r2SCAN+rVV10 run on KSi2O4Br in R-3m finished: volume = 20 Å³/atom